PBEsol on r2SCAN geometries predicts that the model's 2 Ta atoms bonded to six N and two Ta in the electrode in a stack of TaN(001)/m-HfO₂(001)/TaN(001) stack (remark: atoms' shifts narrowly missed their lab check; one small model of the interface; the stack has a lower, rebuilt form) has an average initial-state Ta 4f chemical shift from the mean binding energy in the electrode interior of -0.29 eV, a minimum initial-state Ta 4f core-level shift relative to the mean line inside the electrode of -0.31 eV and a maximum initial-state contribution to the Ta 4f binding-energy shift, measured from the mean line inside the electrode of -0.26 eV.
ωB97M-V//ωB97X-D3(BJ) predicts that gaseous SiF3(NEt2) (name: (diethylamino)trifluorosilane) has a nitrogen 2p content of the orbital vacated by vertical electron removal of 68 %, a carbon 2p content of the orbital vacated by vertical electron removal of 14 %, a hydrogen 1s content of the orbital vacated by vertical electron removal of 8 % and a r_rms of the orbital vacated on vertical ionisation of 1.6 Å.
r2SCAN+rVV10 gives a freestanding anatase (I41/amd) TiO₂ (100) slab with 12 cation layers (clean surface) (remark: not checked against measurements) an average bond length d_avg in cation layer 1 counted from the side where the vacuum level is higher of 1.881 Å, an average bond length d_avg in cation layer 2 counted from the side where the vacuum level is higher of 1.951 Å, an average bond length d_avg in cation layer 3 counted from the side where the vacuum level is higher of 1.937 Å, an average bond length d_avg in cation layer 4 counted from the side where the vacuum level is higher of 1.949 Å, an average bond length d_avg in cation layer 5 counted from the side where the vacuum level is higher of 1.943 Å and an average bond length d_avg in cation layer 6 counted from the side where the vacuum level is higher of 1.945 Å.
LC-ωPBE-D3(BJ)/SMD//B3LYP-D4 predicts that the cleavage of the Ga–Sb bond by HF in water for the Ga(OH)₂(H₂O)-SbH₂ cluster model of GaSb (extra explicit waters: 3, etchant: 1 M, mechanism: direct (no adduct), path: alternative to the lowest found) (remark: this method missed its lab check; the metal has fewer neighbors than in many solids, so may react far more easily than its film; the metal may hold too few waters; ωB97M-V's barriers on metals are below measured ones) has a ΔG‡(25 °C, largest rise from reactants or any earlier minimum) of 109.5 kJ/mol.
r2SCAN+rVV10 gives the reaction NH3(g) → NH2* + H* (dissociative adsorption) at the two atoms of one dimer (bare Si and bare Si) on 2×1 reconstruction of the clean Si(001) surface (surface cell area 2.36 nm²) (remark: not checked against measurements) an energy of adsorption before reaction, with negative values for bound states of -1.66 eV and an energy of the product relative to the separated reactants of -2.37 eV.
r2SCAN on HSE06 geometries gives Cu_Zr in monoclinic ZrO₂ (charge 0, spin 1/2, about C1 symmetry, nucleus: O with 3 Zr at 2.07 to 2.18 Å, 2.67 Å from the atom with the most spin) an eQV_zz/h at the ¹⁷O nucleus of 0.96 MHz and a Voronoi spin population of the atom of 0.035 electrons.
optB88-vdW//rev-vdW-DF2 gives the surface reaction Al(CH₃)Br_ads → AlBr_ads + CH₃_ads over Mo(110) (remark: the same calculation in rev-vdW-DF2 missed its lab check; a bond is so stretched that an adsorbate may be little more than its pieces; the barrier may be far too high, as the path may not begin at the reactant's lowest pose; no saddle, as the path falls straight to the products) an energy of the highest point on the proposed path relative to the adsorbed reactant of 0.86 eV.
r2SCAN-D4 on a saddle from the learned potential OrbMol-v2 gives the oxidative addition reaction Ru(CH₂CHCHCH₂)(CO)₂ + H₂ → RuH₂(CH₂CHCHCH₂)(CO)₂ in the gas phase (remark: not checked against measurements; DFT didn't confirm this saddle) an Eel(TS) − Eel(separated reactants) for singlet step 2 of 2 of -60.2 kJ/mol.